[PBEsol] Sc3In2N5 (R-3m) (remark: doubtful): κ_l,avg (300 K) = 10.11 W/(m K), κ_L along the c axis at room temperature = 6.790 W/(m K), orientation-averaged phonon thermal conductivity at room temperature for isotopically pure material = 10.12 W/(m K)
[PET-MAD-S 1.6 (machine-learned potential)] In₃GaP₄ (Pmm2): κ_l,avg (300 K) = 37.75 W/(m K), orientation-averaged phonon thermal conductivity at room temperature for isotopically pure material = 38.33 W/(m K)
[PET-OMAD-S (machine-learned potential)] Mg3ZnO4 (C2/m), +1.5% biaxial strain in the (100) plane: κ_l,avg (300 K) = 9.351 W/(m K), orientation-averaged phonon thermal conductivity at room temperature for isotopically pure material = 9.589 W/(m K)
[PET-OMAD-S (machine-learned potential)] GaAl₃N₄ (Amm2): κ_l,avg (300 K) = 117.6 W/(m K), orientation-averaged phonon thermal conductivity at room temperature for isotopically pure material = 122.8 W/(m K)